- monoclinic Lu2BiSbO8 [C2, no. 5]: r²SCAN+D3(BJ)-ATM me* 0.39 m₀
- rhombohedral TaV2N3 [R32, no. 155]: HSE06 mean density of states in a window of roughly ±0.2 eV centred on EF 0.043 states/eV per atom
- tetragonal Nb3W2V [P4/mmm, no. 123]: r²SCAN+SOC mean density of states in a window of roughly ±0.2 eV centred on EF 1.022 states/eV per atom
- orthorhombic Ca3Pd6SnPb2 [Immm, no. 71]: LDA (remark: doubtful: it includes the strain energy of another functional's geometry) ΔH_mix relative to CaPd2Sn (R-3m) and CaPd2Pb (R-3m) -9.368 meV per atom
- tetragonal Mg2ScPd3 [P4/mmm, no. 123]: BEEF-vdW volume per atom 17.2 Å3/atom
- orthorhombic YRhC2 [Amm2, no. 38], +1% [010] uniaxial strain: r2SCAN (remark: doubtful) ⟨vF⟩ 3.727 10⁵ m/s
- Pb2Bi2STe4 [R3m]: r²SCAN+rVV10 formation energy from the elements -0.35 eV atom⁻¹
- trigonal ordered ZnSe0.5Te0.5 [P3m1, no. 156]: r2SCAN (remark: without LO-TO splitting) highest-frequency Γ mode without LO–TO splitting 231 cm^-1
- Hf2Mo3Cr [R-3m]: r²SCAN-L mean density of states in a window of roughly ±0.4 eV centred on EF 0.638 states/eV per atom
- wurtzite-derived Mg2PN3, +1% (100) biaxial strain: PBEsol strain energy 1.798 meV per atom, average in-plane stress (σxx + σyy)/2 (tensile > 0) 2.813 GPa
- orthorhombic Ga2AlNP2 [Imm2, no. 44], at 4 GPa: r²SCANh calculated lowest direct band-gap energy E_dir 1.313 eV
- trigonal Cs3NaMoWO8 [P3m1, no. 156]: r2SCAN frequency of the highest optical mode at Γ in the computed cell 939.7 cm^-1, ΔH_mix relative to Cs3NaMo2O8 (P-3m1) and Cs3NaW2O8 (P-3m1) 0.023 meV per atom
- monoclinic NaLuAs2O7 [C2, no. 5], cell parameters taken from NaScAs2O7: HSE06 calculated VBM–CBM gap 5.87 eV
- tetragonal LaBiCu2O2Te2 [P4mm, no. 99]: HSE06 (remark: without LO-TO splitting) highest-frequency Γ mode without LO–TO splitting 407 cm^-1
- cubic Ni2AuAg [Fm-3m, no. 225], cell parameters taken from Ni2AuSn: r²SCAN+SOC net magnetic moment μ 0.21 μ_B/atom
- Ge5Si [P-3m1]: r²SCANh calculated VBM–CBM gap 0.66 eV
- orthorhombic B4PAsSb2 [Amm2, no. 38], +0.75% (010) biaxial strain: B3LYP calculated lowest direct band-gap energy E_dir 2.001 eV
- trigonal Ba3SrNb2O9 [P-3m1, no. 164]: DD-RSH-CAM calculated VBM–CBM gap 5.88 eV
- orthorhombic Cd2Zn3S3Se2 [Imm2, no. 44], +3% (010) biaxial strain: r2SCAN static dielectric constant κ 10.0
- orthorhombic SrLuAgSe3 [Cmcm, no. 63]: SevenNet-0 (machine-learned potential) bulk modulus 45 GPa
- monoclinic In4BAs2PSb2 [Cm, no. 8], -2.4% (001) biaxial strain: MACE-MPA-0 (machine-learned potential) (remark: without LO-TO splitting) highest-frequency Γ mode without LO–TO splitting 453 cm^-1
- tetragonal SrCaHf2N4 [P4mm, no. 99]: HSE06 calculated lowest direct band-gap energy E_dir 2.680 eV
- orthorhombic Hf2ZrN [Immm, no. 71], cell parameters taken from Hf2TiN: r2SCAN mean density of states in a window of roughly ±0.2 eV centred on EF 0.568 states/eV per atom, ⟨vF⟩ 3.907 10⁵ m/s, direction-averaged Drude plasma frequency 4.276 eV, orientation-averaged ρλ product 13.77 10⁻¹⁶ Ω m²
- rhombohedral Li2HfBr6 [R-3, no. 148]: r2SCAN (remark: doubtful) me* 2.27 m₀
- Sn [Cmcm]: PBEsol mean density of states in a window of roughly ±0.4 eV centred on EF 0.090 states/eV per atom
- CuAlSe2 [P42/m], +2.25% biaxial strain in the (001) plane, other dimensions held: r²SCANh calculated VBM–CBM gap 3.59 eV [expt.: unstrained CuAlSe2 (chalcopyrite, I-42d): band gap 2.7 eV (298 K)]
- trigonal ZrSnS2Te2 [P3m1, no. 156], -1.5% [11-20] uniaxial strain: LDA mean density of states in a window of roughly ±0.2 eV centred on EF 0.247 states/eV per atom, strain energy 1.469 meV per atom, σ (uniaxial, tension positive) -1.096 GPa
- cubic ScYAuAg [F-43m, no. 216]: HSE06 mean density of states in a window of roughly ±0.2 eV centred on EF 0.482 states/eV per atom, ⟨vF⟩ 6.157 10⁵ m/s
- tetragonal Ga4AlSb4As [I-4m2, no. 119]: PBEsol bulk modulus 54 GPa
- Zr2PtPdAl2 [P-6m2]: PBEsol ρ_calc 8.861 g/cm3, average nearest-neighbor distance 2.685 Å, a-axis length 4.525 Å, c-axis lattice parameter 5.684 Å, ⟨dNN⟩ (Al site, 3-fold coordination) 2.613 Å
- monoclinic GaBrI2 [Cm, no. 8]: rVV10 harmonic mean of the directional hole effective masses 1.001 m₀, GH 6.57 GPa, Hill-averaged Young's modulus 16.93 GPa, ν (Hill average) 0.289
- Cd4Se3O [P-43m]: r2SCAN (remark: doubtful: the gap is so narrow that the bands may be inverted) harmonic mean of the directional hole effective masses 0.124 m₀